{"compound": "amorphous InGaZnO4 of low density (4.75 g/cm³)", "system": "O atom (bonded to 3 In at 2.03 to 2.15 Å), defect-free, quenched sample 6", "method": "LAK on r2SCAN geometries", "remark": "such values missed their lab check; a learned potential made the glass", "¹⁷O NMR quadrupolar coupling parameter C_Q [MHz]": 5.41}